O transfer from adsorbed MoO$_2$I to the Mo/Si-terminated tetragonal MoSi$_2$(110) surface to give MoOI* and O*; rev-vdW-DF2 (remark: this method missed its lab check); forward activation barrier from the adsorbed reactant 0.46 eV
the reaction Ru(acac)3* → Ru(CH3C(O)CHC(CH2)O)(acac)2* + H* on Ru(10-15) precovered with 5.9 CO per nm², 1.69 nm² cell, acac: acetylacetonate; r2SCAN+rVV10//rev-vdW-DF2 (remark: the same calculation in rev-vdW-DF2 missed its lab check on clean surfaces' barriers); forward activation barrier from the adsorbed reactant 0.00 eV; transition-state energy relative to that on the clean surface, both referenced to the gas phase 0.79 eV
the reaction Al(Me-amd)Cl2* → AlCl2* + Me-amd* on Al/Cu-terminated η2-CuAl(001) (axes b < c < a), Me-amd: N,N'-dimethylacetamidinate; r2SCAN+rVV10//rev-vdW-DF2 (remark: the same calculation in rev-vdW-DF2 missed its lab check); forward activation barrier from the adsorbed reactant 0.25 eV; E$_{TS}$ relative to the gas-phase reactant -1.94 eV
dissociation of adsorbed SiCl$_4$ into SiCl$_3$* and Cl* on Si-terminated WSi$_2$(112) (tetragonal phase) bearing 9.6 CO per nm², 1.24 nm² cell; optB88-vdW//rev-vdW-DF2 (remark: the same calculation in rev-vdW-DF2 missed its lab check on clean surfaces' barriers; the surface itself rearranges; the layer rearranges into a lower form than its reference; the layer has a lower arrangement that the search missed; the barrier may be too high, as the path starts above the reactants' lowest state; counts from the reactant's rearranged layer; the top may be too high, as its layer is in a higher form than the reactant's; the search may have missed a lower arrangement of the layer; may include a further rebuilding of the surface; the layer is metastable; the barrier may be too low, as DFT didn't follow the whole path); forward activation barrier from the adsorbed reactant 1.66 eV
the reaction CH3C(C)CH3* → CH3C(C)CH2* + H* on Al/Ru-terminated RuAl(110); RPBE//rev-vdW-DF2; forward activation barrier from the adsorbed reactant 0.78 eV
dissociation of adsorbed SiH$_2$Cl$_2$ into SiHCl$_2$* and H* on the Co/Si-terminated (100) surface of CoSi at an EtCp precoverage of 1.9 nm⁻², 1.56 nm² cell; rev-vdW-DF2 (remark: this method missed its lab check on clean surfaces' barriers; it may split as it lands); forward activation barrier from the adsorbed reactant 0.24 eV
cleavage of CF$_3$C(O)CC(CF$_3$)O* into CF$_2$C(O)CC(CF$_3$)O* and F* on the Al/Cu-terminated (101) surface of θ-phase CuAl$_2$; optB88-vdW//rev-vdW-DF2 (remark: the same calculation in rev-vdW-DF2 missed its lab check); forward activation barrier from the adsorbed reactant 0.20 eV
the reaction Ti(N(CH3)2)3(Cp)* → Ti(N(CH3)2)3* + (Cp)* on Si-terminated C54-TiSi2(111) precovered with 2.8 (Cp) per nm², 1.82 nm² cell; r2SCAN+rVV10//rev-vdW-DF2 (remark: the same calculation in rev-vdW-DF2 missed its lab check on clean surfaces' barriers); forward activation barrier from the adsorbed reactant 2.82 eV; E$_{TS}$ relative to the gas-phase reactant 2.06 eV
elementary step CH$_3$OH* → CH$_2$OH* + H* on CH$_2$CHCH$_2$-covered Ir(111) with 2.9 preadsorbed CH$_2$CHCH$_2$ per nm², 1.03 nm² cell; r2SCAN+rVV10//rev-vdW-DF2 (remark: the same calculation in rev-vdW-DF2 missed its lab check on clean surfaces' barriers); forward activation barrier from the adsorbed reactant 0.75 eV; transition-state energy relative to the separately adsorbed products 1.07 eV; E$_{TS}$ relative to the gas-phase reactant 0.14 eV
reaction Rh(C2H4)2(Cp)* → Rh(C2H4)2* + (Cp)* on Rh(100); rev-vdW-DF2 (remark: this method missed its lab check; an adsorbate's ring lies on the surface, and has nearly left its metal; the barrier may be too low, as DFT didn't follow the whole path); forward activation barrier from the adsorbed reactant 0.21 eV
the reaction Hf(MeCp)(NH)* → Hf(MeCp)N* + H* on Hf/N-terminated HfN(100); r2SCAN+rVV10//rev-vdW-DF2 (remark: the same calculation in rev-vdW-DF2 missed its lab check; the barrier may be too low, as DFT didn't follow the whole path); forward activation barrier from the adsorbed reactant 1.01 eV
the reaction (CH3)3CNH2* → (CH3)3CNH* + H* on Mo(110) precovered with 5.3 I per nm², 1.12 nm² cell; RPBE//rev-vdW-DF2 (remark: the layer rearranges into a higher form than its reference, and a lower one may exist; the reactant is unbound in this method, so this means little); forward activation barrier from the adsorbed reactant 1.15 eV